Pr6OsO12 (R-3), gap: own, wavelength: 193, period: 100, width: 30, height: 150
functional: Meep, on r2SCAN with the gap of VASP's r2SCAN
polarization extinction ratio (PER) of the wire grid at 193 nm: 29.4 dB
TM transmittance of the wire-grid polarizer at 193 nm: 25 %

wurtzite-derived zinc antimony nitride (Cmc2₁, No. 36)
functional: r²SCAN
ΔE_f: 0.02 eV per atom

CuGa2AsTe2 (I-4m2)
functional: r2SCAN+rVV10
κ_ph,a (300 K, r2SCAN BTE): 15.96 W/m·K
phonon thermal conductivity along b at room temperature from r²SCAN Boltzmann transport calculations: 15.96 W/m·K
κ_L along c at room temperature (r2SCAN-BTE): 9.85 W/m·K
κ-weighted median phonon MFP (r2SCAN, BTE, 300 K): 112.6 nm
isotope-pure κ_ph at room temperature, averaged over directions (BTE, r2SCAN): 14.32 W/m·K
4-phonon to total scattering rate ratio for heat-carrying modes (phonon BTE, r2SCAN, 300 K): 14.1 %

RbAg3Al2 (Cmcm), (110) surface
functional: r²SCAN
surface formation energy: 0.61 J m-2

K₃BaNb₄O₁₂ (Im3̄m, No. 229)
functional: r²SCAN
√⟨v_F²⟩: 5.21 10⁵ m/s

Ti₅O₂ (C2/c, No. 15)
functional: r²SCAN
bulk modulus B_0: 177 GPa

HfOsSi (Ima2), (101) surface
functional: r²SCAN
surface formation energy: 2.28 J m-2

Ti3PtN (Cmcm)
functional: r²SCAN
density: 8.57 g/cm^3
E_compound − E_competing phases: 39 meV atom⁻¹
cohesive energy of the solid: 6.22 eV per atom
DOS at E_F: 0.66 per eV per atom

ordered GaSb₀.₅P₀.₅ (I4̄2d, No. 122)
functional: Boltzmann equation in r2SCAN
relative coherence contribution to the lattice thermal conductivity at room temperature (BTE, r2SCAN): 0.50 %
κ_L anisotropy (max/min) at room temperature from the r²SCAN phonon BTE: 1.12
smallest eigenvalue of the κ_L tensor at room temperature (r2SCAN-BTE): 25.44 W/m·K
mean fractional phonon linewidth at room temperature from r²SCAN Boltzmann transport calculations: 0.50 %
isotropic average of the lattice thermal conductivity tensor at room temperature (Boltzmann transport, r2SCAN meta-GGA): 27.52 W/m·K

GaSiTe (R3̄m, No. 166)
functional: r²SCAN
density: 4.53 g/cm^3
E_compound − E_competing phases: 28 meV atom⁻¹
cohesive energy of the solid: 3.53 eV per atom

ordered Ga₀.₅Al₀.₅P (P4̄m2, No. 115), temperature: 300, grain: 20, mass of: Ga, mass: 27.0
functional: Boltzmann equation in r2SCAN, with Ga's mass set to 27
average lattice thermal conductivity at room temperature for a grain size of 20 nm (BTE, r2SCAN, atomic mass of one element modified): 13.37 W/m·K

Gd₆WO₁₂ (R3̄, No. 148)
functional: HSE
theoretical bandgap: 4.56 eV